Computed values

We ran MACE-MPA-0 (machine-learned potential) on Sn2Al3CuY3 (space group P-62m, no. 189) and found that its bulk modulus K is 70 GPa.
We ran DFT (PBEsol) on NiCoLaB2 (space group I-4m2, no. 119) and found that its bulk modulus K is 144 GPa.
We ran DFT (PBEsol) on LiCsTe (space group P4/nmm, no. 129) and found that its bulk modulus K is 17 GPa.
We ran SevenNet-0 (machine-learned potential) on TiZnY2O6 (space group R-3, no. 148) and found that its bulk modulus K is 118 GPa.
We ran r2SCAN meta-GGA on AgPt2Pd2La (space group Imm2, no. 44) and found that its bulk modulus K is 148 GPa.
We ran DFT (PBEsol) on CuCdAlS3 (space group Cm) and found that its bulk modulus K is 78 GPa.
We ran PET-MAD-S 1.6 (machine-learned potential) on Zn4Mg2Se5Te (space group P3, no. 143) and found that its bulk modulus K is 53 GPa.
When Al5HfTaTi (space group P4/mmm, no. 123) is calculated with DFT (PBEsol), the bulk modulus K is 123 GPa.
When In2SeS (space group R3m) is calculated with PBEsol+D3, the bulk modulus K is 37 GPa.
We ran DFT (PBEsol) on Fe2Mn2ZrHfP4 (space group C222, no. 21) and found that its bulk modulus K is 222 GPa.
We ran MACE-MPA-0 (machine-learned potential) on GaAuV4 (space group Cmmm, no. 65) and found that its bulk modulus K is 141 GPa.
We ran DFT (PBEsol) on ZnFe2Au (space group P4/mmm, no. 123) and found that its bulk modulus K is 174 GPa.
We ran PET-OMat-S (machine-learned potential) on GaPdHf (space group P-6m2, no. 187) and found that its bulk modulus K is 125 GPa.
When ZrLu2Mg2 (space group I4/mmm, no. 139) is calculated with DFT (PBEsol), the bulk modulus K is 52 GPa.
We ran PET-MAD-S 1.6 (machine-learned potential) on Ge2SnS2Te (space group P3m1) and found that its bulk modulus K is 28 GPa.
When HfHgN2 (space group R-3m, no. 166) is calculated with PET-OMat-S (machine-learned potential), the bulk modulus K is 149 GPa.
When Ta3Mn2Fe (space group P4/mmm) is calculated with r2SCAN meta-GGA, the bulk modulus K is 241 GPa.
When In2S2Te (space group I4_1md, no. 109) is calculated with DFT (PBEsol), the bulk modulus K is 16 GPa.
We ran SevenNet-0 (machine-learned potential) on Cu2WV (space group Cmmm, no. 65) and found that its bulk modulus K is 183 GPa.
When PtCo3Si8 (space group Pm-3m, no. 221) is calculated with SOGGA, the bulk modulus K is 194 GPa.
When elemental iron (space group Fm-3m, no. 225) (pressurized to 5 GPa) is calculated with DFT (PBEsol) (remark: doubtful), the bulk modulus K is 343 GPa. As measured, Fe (Im-3m) at ambient pressure has a bulk modulus of 169.8 GPa (293 K, soft iron).
We ran DFT (PBEsol) on Pb5Sn3Ir4 (space group P-43m, no. 215) and found that its bulk modulus K is 109 GPa.
When TiW6 (space group R-3m) is calculated with DFT (PBEsol), the bulk modulus K is 291 GPa.
We ran DFT (PBEsol) on NaSnIrH6 (space group P3m1) and found that its bulk modulus K is 23 GPa.
We ran optB86b-vdW on ScCo2In (space group Fm-3m) and found that its bulk modulus K is 144 GPa.
When Ru3Ti2Y (space group P4/mmm, no. 123) is calculated with DFT (PBEsol), the bulk modulus K is 185 GPa.
We ran r2SCAN meta-GGA on cadmium carbodiimide (space group R-3m, no. 166) and found that its bulk modulus K is 99 GPa.
We ran DFT (PBEsol) on Al5In2P7 (space group R3m, no. 160) and found that its bulk modulus K is 80 GPa.
When Ti2NbSiC4 (space group P3m1, no. 156) is calculated with MACE-MPA-0 (machine-learned potential), the bulk modulus K is 155 GPa.
We ran DFT-LDA on Al2InAsSb2 (space group P3m1, no. 156) and found that its bulk modulus K is 56 GPa.
We ran DFT (PBEsol) on Cd2SnSiAsSb3 (space group P1) and found that its bulk modulus K is 49 GPa.
When Fr2CsK3Cl6 (space group C2/m) is calculated with PET-MAD-S 1.6+D3(BJ) (machine-learned potential), the bulk modulus K is 17 GPa.